First-principles data

We ran HSE06 on r2SCAN geometries on an O atom (bonded to 2 In and 2 Zn; 2.88 Å from the defect) at interstitial H (charge -1; as H on metal; nearest metals Ga at 1.6 Å, Zn at 1.7 Å, Ga at 3.1 Å, Ga at 3.1 Å and Ga at 3.1 Å) in low-density amorphous structure of InGaZnO4 at 5.53 grams per cubic centimetre (remark: such values missed their lab check; a learned potential made the glass; usually not the lowest form at this charge) and found that its ¹⁷O NMR quadrupolar coupling parameter C_Q is 2.26 MHz. We ran DFT (r2SCAN) on an O atom (bonded to 1 In and 3 Zn; 3.26 Å from the defect) at an O vacancy (charge 0; the missing O was bonded to 1 In and 3 Zn; nearest metals In at 1.5 Å, Zn at 1.5 Å, Zn at 2.4 Å, Zn at 2.9 Å and In at 3.5 Å) in amorphous In-Ga-Zn-O (In:Ga:Zn = 5:1:6) (remark: such values missed their lab check; a learned potential made the glass; it may ionize in a larger cell) and found that its ¹⁷O NMR quadrupolar coupling parameter C_Q is 2.37 MHz and its quadrupolar asymmetry parameter ηQ is 0.29. We ran r2SCAN with semicore states on an O atom (bonded to 1 In and 3 Zn at 1.91 to 2.28 Å) in amorphous In-Ga-Zn-O (In:Ga:Zn = 3:1:1) (undefected host, quenched structure no. 1) (remark: such values missed their lab check; a learned potential made the glass; the sign means little, as η is near 1) and found that its ¹⁷O NMR quadrupolar coupling parameter C_Q is 2.82 MHz. When an O atom (bonded to 2 In and 1 Ga; 3.38 Å from the defect) at interstitial H (charge -1; as H on metal; nearest metals In at 1.8 Å, In at 2.6 Å, In at 3.2 Å, In at 3.4 Å and Ga at 3.4 Å) in amorphous In-Ga-Zn oxide (In:Ga:Zn = 1:2:1) is calculated with DFT (r2SCAN) (remark: such values missed their lab check; a learned potential made the glass; usually not the lowest form at this charge), the ¹⁷O NMR quadrupolar coupling parameter C_Q is 5.18 MHz and the quadrupolar asymmetry parameter ηQ is 0.65. When an O atom (bonded to 1 In and 2 Ga; 3.67 Å from the defect) at interstitial H (charge -1; as a hydroxyl; nearest metals Zn at 2.2 Å, Ga at 2.5 Å, Ga at 2.7 Å, In at 2.8 Å and Ga at 3.0 Å) in amorphous In-Ga-Zn-O (In:Ga:Zn = 1:3:2) is calculated with HSE06 on r2SCAN geometries (remark: such values missed their lab check; a learned potential made the glass; it may ionize in a larger cell; metals trap two of the electrons, and in HSE06 such forms are almost never as stable as charge +1; includes a lasting rearrangement of the glass), the ¹⁷O NMR quadrupolar coupling parameter C_Q is 5.84 MHz. We ran DFT (r2SCAN) on an O atom (bonded to 3 In; 3.13 Å from the defect) at interstitial H (charge -1; as a hydroxyl; nearest metals In at 2.3 Å, In at 2.6 Å, In at 2.7 Å, In at 2.8 Å and In at 3.0 Å) in non-crystalline In2O3 (remark: such values missed their lab check; a learned potential made the glass; it may ionize in a larger cell; metals trap two of the electrons, and in HSE06 such forms are almost never as stable as charge +1; includes a lasting rearrangement of the glass) and found that its ¹⁷O NMR quadrupolar coupling parameter C_Q is 4.67 MHz and its quadrupolar asymmetry parameter ηQ is 0.47. We ran DFT (r2SCAN) on an O atom (bonded to 1 In, 1 Ga and 1 Zn; 2.83 Å from the defect) at an O vacancy holding one H (charge -1; as H on metal; the missing O was bonded to 2 In, 1 Ga and 1 Zn; nearest metals Zn at 1.9 Å, In at 2.0 Å, In at 2.5 Å, Ga at 2.6 Å and Zn at 3.2 Å) in amorphous In-Ga-Zn-O (In:Ga:Zn = 2:1:2) (remark: such values missed their lab check; a learned potential made the glass; metals trap two of the electrons, and in HSE06 such forms are almost never as stable as charge +1) and found that its ¹⁷O NMR quadrupolar coupling parameter C_Q is 4.79 MHz and its quadrupolar asymmetry parameter ηQ is 0.49. When an O atom (bonded to 1 In, 2 Ga and 1 Zn; 2.81 Å from the defect) at an O vacancy holding two H (charge +2; as one H on metal and a hydroxyl; the missing O was bonded to 1 In, 1 Ga and 2 Zn; nearest metals Ga at 1.8 Å, Zn at 2.1 Å, In at 2.5 Å, Zn at 2.9 Å and Zn at 3.5 Å) in amorphous In-Ga-Zn-O (In:Ga:Zn = 4:2:3) is calculated with DFT (r2SCAN) (remark: such values missed their lab check; a learned potential made the glass), the ¹⁷O NMR quadrupolar coupling parameter C_Q is 4.25 MHz and the quadrupolar asymmetry parameter ηQ is 0.51. When an O atom (bonded to 3 Ga and 1 Zn; to 2 Ga and 1 Zn without the defect; 2.13 Å from the defect) at an O vacancy holding one H (charge +1; as H on metal; the missing O was bonded to 3 Ga; nearest metals Ga at 1.8 Å, Ga at 2.0 Å, Ga at 2.3 Å, Zn at 3.2 Å and Ga at 3.3 Å) in amorphous ternary oxide containing gallium and zinc in a mole ratio of 2 to 1 is calculated with LAK on r2SCAN geometries (remark: such values missed their lab check; a learned potential made the glass; the sign means little, as η is near 1), the ¹⁷O NMR quadrupolar coupling parameter C_Q is 3.67 MHz. When an O atom (bonded to 1 In and 2 Ga; 3.80 Å from the defect) at interstitial H (charge +1; as a hydroxyl; nearest metals Ga at 2.4 Å, In at 2.6 Å, In at 2.9 Å, In at 2.9 Å and In at 3.1 Å) in amorphous In-Ga-Zn-O (In:Ga:Zn = 3:2:1) is calculated with DFT (r2SCAN) (remark: such values missed their lab check; a learned potential made the glass; includes a lasting rearrangement of the glass; the sign means little, as η is near 1), the ¹⁷O NMR quadrupolar coupling parameter C_Q is 5.80 MHz and the quadrupolar asymmetry parameter ηQ is 0.92. We ran r2SCAN with semicore states on an O atom (bonded to 1 Ga and 3 Zn at 1.90 to 2.22 Å) in amorphous In-Ga-Zn oxide (In:Ga:Zn = 1:3:6) (defect-free, quenched sample 4) (remark: such values missed their lab check; a learned potential made the glass) and found that its ¹⁷O NMR quadrupolar coupling parameter C_Q is -2.68 MHz. When an O atom (bonded to 2 Ga and 1 Zn; 3.85 Å from the defect) at an O vacancy holding one H (charge -1; as H on metal; the missing O was bonded to 2 In and 2 Zn; nearest metals In at 1.7 Å, Zn at 1.9 Å, Zn at 2.0 Å, Zn at 2.6 Å and Zn at 3.3 Å) in amorphous In-Ga-Zn-O (In:Ga:Zn = 1:1:2) is calculated with HSE06 on r2SCAN geometries (remark: such values missed their lab check; a learned potential made the glass; it may ionize in a larger cell; metals trap two of the electrons, and in HSE06 such forms are almost never as stable as charge +1; includes a lasting rearrangement of the glass), the ¹⁷O NMR quadrupolar coupling parameter C_Q is -4.44 MHz.